| Compound | Space group | Method | Reaction exothermicity with solid magnesium [eV atom⁻¹] |
|---|---|---|---|
| Sc2CBr | R-3m | r2SCAN meta-GGA | 0.00 |